First-principles data

diffusion of the Al self-interstitial along the (10-14) twin boundary in corundum Al2O3, in the +3 charge state | DD-PBE0 (remark: the same calculation in r2SCAN missed its lab check; no finite-size charge correction; the two grains differ in potential) | activation energy for migration along [-12-10] 2.46 eV | activation energy for migration along [-2021] 2.06 eV | lowest activation energy for migration along the boundary minus that in the bulk 0.62 eV
dinickel silicide (Pnma), Ta_i migration, lattice parameters b < a < c | optB86b-vdW on r²SCAN geometries (remark: not checked against measurements; the whole cell distorts, so it may depend on the cell's size) | Em along [010] 1.65 eV | 3D migration barrier 2.24 eV | highest saddle-point energy along the Ta diffusion path relative to bulk Ta 5.23 eV
cubic yttrium oxide (Ia-3), Ni_i migration, path: the lowest for long-range travel, charge 0 | DFT (PBEsol) (remark: not checked against measurements) | Em 1.56 eV | ΔVm (> 0 if the migration barrier rises under compression) -3.5 Å^3 | dE_m/dε for in-plane biaxial strain, (001) plane (ε > 0 in tension, min. over orientations) -11 meV/% | strain derivative of the migration barrier for biaxial strain in the (001) plane (tensile positive), maximum over orientations 59 meV/% | smallest signed change in migration barrier per unit tensile strain over all orientations, uniaxial stress along [110] -24 meV/% | upper limit over orientations of the slope of hopping barrier versus tensile strain, uniaxial loading along [110] 62 meV/%
cubic calcium fluoride, Ge_i migration, path: the lowest for long-range travel, charge 0 | hybrid DFT (HSE06) (remark: not checked against measurements) | Em 0.92 eV | ΔVm (> 0 if the migration barrier rises under compression) 0.0 Å^3 | dE_m/dε for in-plane biaxial strain, (001) plane (ε > 0 in tension, min. over orientations) -78 meV/% | strain derivative of the migration barrier for biaxial strain in the (001) plane (tensile positive), maximum over orientations 63 meV/% | smallest signed change in migration barrier per unit tensile strain over all orientations, uniaxial stress along [110] -104 meV/% | upper limit over orientations of the slope of hopping barrier versus tensile strain, uniaxial loading along [110] 64 meV/%
NbSi2 (P6222), Zn migration by the vacancy mechanism, on Si's site, paired with a vacancy of Si | optB86b-vdW on r²SCAN geometries (remark: not checked against measurements; activation energies built on it missed their lab check) | Em along [001] 0.75 eV | upper limit on the migration energy for diffusion in all three dimensions 0.78 eV | energy of the highest solute–vacancy exchange transition state above the lowest-energy solute–vacancy pair 0.75 eV
diffusion of the interstitial C along the coincidence interface of tetragonal MoSi2(110) with Ta-terminated WC-type TaN(0001), coincidence-site match of 4:9 surface cells, θ = 0.1°, TaN strain 2.8%, 2.5% | DFT (r2SCAN) (remark: this method missed its lab check; an idealized interface) | activation energy for migration along [-111] 2.01 eV | Em in the plane, perpendicular to [-111] 2.18 eV | lowest activation energy for migration along the boundary minus that in the bulk 1.49 eV | migration barrier in the easiest direction minus the bulk's, plus the segregation energy -2.62 eV
diffusion of the interstitial N in bulk C54 TiSi2 | DFT (PBEsol) (remark: the same calculation in r2SCAN missed its lab check) | migration energy barrier 0.81 eV
titanium (P63/mmc), Ir diffusion by exchange with a vacancy, replacing titanium, with a titanium-site vacancy as its partner | DFT (r2SCAN) (remark: not checked against measurements; a lower path may be missing) | migration energy in the (001) plane 1.01 eV | energy of the highest solute–vacancy exchange transition state above the lowest-energy solute–vacancy pair 1.01 eV
Ta4N3 (I4/mmm), Cr migration by the interstitial mechanism, vacancy-ordered rock-salt structure | PBEsol on r²SCAN geometries (remark: not checked against measurements; a lower path may be missing) | 3D migration barrier 2.63 eV | highest saddle-point energy along the Cr diffusion path relative to bulk Cr 8.42 eV
diffusion of the pair of substitutional Nb and a vacancy on Al sites in bulk CsCl-type IrAl | RPBE (remark: not checked against measurements) | migration energy barrier 3.49 eV
Ta2C (P-3m1), Os migration by the vacancy mechanism, on Ta's site, paired with a vacancy of Ta | RPBE on r²SCAN geometries (remark: not checked against measurements; activation energies built on it missed their lab check) | migration energy in the (001) plane 3.08 eV | upper limit on the migration energy for diffusion in all three dimensions 3.68 eV | energy of the highest solute–vacancy exchange transition state above the lowest-energy solute–vacancy pair 3.04 eV
tantalum diboride (P6/mmm), Rh_i migration | DFT (r2SCAN) (remark: not checked against measurements; the ideal crystal is unstable in this method) | migration energy in the (001) plane 4.23 eV | upper limit on the migration energy for diffusion in all three dimensions 4.35 eV | highest saddle-point energy along the Rh diffusion path relative to bulk Rh 9.81 eV | ΔE (true interstitial − most stable form, on a host atom's site) 4.07 eV | Em for the direct interstitial mechanism, solute never residing on a host site 0.18 eV
ruthenium monosilicide (Pm-3m), Rh diffusion by exchange with a vacancy, replacing ruthenium, with a ruthenium-site vacancy as its partner | PBEsol on r²SCAN geometries (remark: not checked against measurements; an upper bound; sensitive to the numerical settings; activation energies built on it missed their lab check) | 3D migration barrier 4.08 eV | energy of the highest solute–vacancy exchange transition state above the lowest-energy solute–vacancy pair 3.24 eV
W surface vacancy on C11b WSi2(110) with Si/W termination, ideal, unreconstructed surface | RPBE (remark: the same calculation in r2SCAN missed its lab check on pure metals' adatoms; its lowest form is Si vacancy plus Si on W's site; may not be converged with the cell's size; this ideal face wouldn't be stable in equilibrium) | barrier height for migration crosswise to [-110] 2.27 eV
Zr (P63/mmc), Bi migration by the vacancy mechanism, on Zr's site, paired with a vacancy of Zr | DFT (r2SCAN) (remark: not checked against measurements) | migration energy in the (001) plane 0.79 eV | upper limit on the migration energy for diffusion in all three dimensions 1.05 eV | energy of the highest solute–vacancy exchange transition state above the lowest-energy solute–vacancy pair 0.79 eV | vacancy–solute binding energy, positive for attraction 0.32 eV
Mo3Si (Pm-3n), Ti migration by the vacancy mechanism, on Mo's site, paired with a vacancy of Mo | RPBE on r²SCAN geometries (remark: not checked against measurements; activation energies built on it missed their lab check) | 3D migration barrier 2.95 eV | energy of the highest solute–vacancy exchange transition state above the lowest-energy solute–vacancy pair 2.79 eV
tantalum nitride (P-6m2), Ge_i migration | RPBE on r²SCAN geometries (remark: not checked against measurements) | migration energy in the (001) plane 3.48 eV | upper limit on the migration energy for diffusion in all three dimensions 5.45 eV | highest saddle-point energy along the Ge diffusion path relative to bulk Ge 13.01 eV | ΔE (true interstitial − most stable form, on a host atom's site) 2.84 eV | Em for the direct interstitial mechanism, solute never residing on a host site 1.30 eV
alpha-quartz GeO2 (P3121), Mo migration by the interstitial mechanism, path: the lowest for long-range travel along one line, charge +2 | DFT (PBEsol) (remark: not checked against measurements) | Em 1.41 eV
titanium silicon carbide (P63/mmc), Mn_i migration | DFT (r2SCAN) (remark: not checked against measurements) | migration energy in the (001) plane 0.57 eV | upper limit on the migration energy for diffusion in all three dimensions 6.15 eV | highest saddle-point energy along the Mn diffusion path relative to bulk Mn 1.94 eV
Ni2Al3 (P-3m1), Ta diffusion by exchange with a vacancy, replacing aluminum, with an aluminum-site vacancy as its partner | RPBE on r²SCAN geometries (remark: not checked against measurements; activation energies built on it missed their lab check) | migration energy in the (001) plane 0.84 eV | upper limit on the migration energy for diffusion in all three dimensions 0.97 eV | energy of the highest solute–vacancy exchange transition state above the lowest-energy solute–vacancy pair 0.84 eV
diffusion of the interstitial H in bulk RhAl | RPBE (remark: the same calculation in r2SCAN missed its lab check) | migration energy barrier 0.34 eV
niobium trialuminide (I4/mmm), K diffusion by exchange with a vacancy, replacing aluminum, with an aluminum-site vacancy as its partner | DFT (r2SCAN) (remark: not checked against measurements; an upper bound; activation energies built on it missed their lab check) | migration energy in the (001) plane 1.98 eV | upper limit on the migration energy for diffusion in all three dimensions 2.66 eV | energy of the highest solute–vacancy exchange transition state above the lowest-energy solute–vacancy pair 1.35 eV
diffusion of the interstitial N in bulk tetragonal MoSi2 | r²SCAN+rVV10 (remark: the same calculation in r2SCAN missed its lab check) | migration energy barrier 1.03 eV
diffusion of the Al vacancy along the coincidence interface of NiAl(110) with N-terminated wurtzite AlN(000-1), coincidence-site match of 8:11 surface cells, θ = 12.4°, AlN strain 3.7%, -2.7% | RPBE (remark: the same calculation in r2SCAN missed its lab check; an idealized interface) | activation energy for migration along [001] 2.46 eV | activation energy for migration along [1-10] 2.52 eV | lowest activation energy for migration along the boundary minus that in the bulk 0.81 eV | migration barrier in the easiest direction minus the bulk's, plus the segregation energy -0.69 eV
Nb4N3 (I4/mmm), Pd diffusion by exchange with a vacancy, replacing niobium, with a niobium-site vacancy as its partner | DFT (r2SCAN) (remark: not checked against measurements; activation energies built on it missed their lab check) | migration energy in the (001) plane 3.75 eV | upper limit on the migration energy for diffusion in all three dimensions 4.23 eV | energy of the highest solute–vacancy exchange transition state above the lowest-energy solute–vacancy pair 1.83 eV
ScAl (Pm-3m), Ca diffusion by exchange with a vacancy, starting from an Ca_Al–V_Al pair, whose minimum-energy arrangement puts Ca on the Sc sublattice | RPBE on r²SCAN geometries (remark: not checked against measurements; the whole cell distorts, so it may depend on the cell's size; an upper bound; activation energies built on it missed their lab check) | 3D migration barrier 2.75 eV | energy of the highest solute–vacancy exchange transition state above the lowest-energy solute–vacancy pair 0.65 eV
palladium silicide (P-62m), Au diffusion by exchange with a vacancy, replacing palladium, with a palladium-site vacancy as its partner | PBEsol on r²SCAN geometries (remark: not checked against measurements; activation energies built on it missed their lab check) | Em along [001] 1.12 eV | upper limit on the migration energy for diffusion in all three dimensions 1.34 eV | energy of the highest solute–vacancy exchange transition state above the lowest-energy solute–vacancy pair 0.96 eV
disilicon dinitride oxide (Cmc21), Cu_i migration, path: the lowest for long-range travel along one line, charge 0 | hybrid DFT (HSE06) (remark: not checked against measurements) | Em 0.28 eV | ΔVm (> 0 if the migration barrier rises under compression) 1.1 Å^3
ditantalum nitride (P-31m), Cd diffusion by exchange with a vacancy, replacing tantalum, with a tantalum-site vacancy as its partner | PBEsol on r²SCAN geometries (remark: not checked against measurements; activation energies built on it missed their lab check) | migration energy in the (001) plane 4.01 eV | upper limit on the migration energy for diffusion in all three dimensions 4.53 eV | energy of the highest solute–vacancy exchange transition state above the lowest-energy solute–vacancy pair 0.94 eV
Ti2CN (I41/amd), La migration by the vacancy mechanism, an ordered alloy, on Ti's site, paired with a vacancy of Ti | PBEsol on r²SCAN geometries (remark: not checked against measurements; activation energies built on it missed their lab check) | migration energy in the (001) plane 4.46 eV | upper limit on the migration energy for diffusion in all three dimensions 4.54 eV | energy of the highest solute–vacancy exchange transition state above the lowest-energy solute–vacancy pair 2.36 eV
tantalum carbide (Fm-3m), Re_i migration | PBEsol on r²SCAN geometries (remark: not checked against measurements) | 3D migration barrier 0.89 eV | highest saddle-point energy along the Re diffusion path relative to bulk Re 11.64 eV
diffusion of the interstitial O along the coincidence interface of RuAl(110) with Ti-terminated TiN(111), coincidence-site match of 13:21 surface cells, θ = 11.3°, TiN strain 1.7%, -1.2% | RPBE (remark: the same calculation in r2SCAN missed its lab check; an idealized interface) | activation energy for migration along [001] 1.48 eV | activation energy for migration along [1-10] 1.62 eV | lowest activation energy for migration along the boundary minus that in the bulk 0.23 eV | migration barrier in the easiest direction minus the bulk's, plus the segregation energy -2.05 eV